Computed values

* w-aluminium nitride, complex of boron at the aluminum position and the hydrogen interstitial, charge -1, Cs symmetry, local vibrational mode: the highest of 5, mainly a stretch of B-H: DFT (r2SCAN) (remark: the neighbours' giving way would lower it by roughly 2%) v = 0 → 1 transition wavenumber in this mode's one-dimensional anharmonic potential 2358 cm^-1, first overtone ν_02 (anharmonic) 4654 cm^-1, anharmonic fundamental ν_01 after H → D isotopic substitution 1727 cm^-1, anharmonic H/D frequency ratio 1.365, relative anharmonic correction to the harmonic frequency -2.7 %
* α-quartz silicon dioxide, complex of boron at the silicon position and the lithium interstitial, charge 0, C1 but nearly C2 symmetry, local vibrational mode: the 2nd highest of 4, mostly of atoms other than the defect's B, in a phonon gap: DFT (r2SCAN) mode kinetic energy fraction on O at 1.52 Å from the defect B atom (higher value of 2 such neighbors) 0.31, proportion of the vibrational mode's kinetic energy carried by an O neighbour 1.52 Å away from the B of the defect (lesser share of 2 such neighbours) 0.30, fraction of the mode's kinetic energy on a nearby Si atom (larger contribution of 2 such atoms) 0.16, fraction of the mode's kinetic energy on a nearby Si atom (smaller contribution of 2 such atoms) 0.16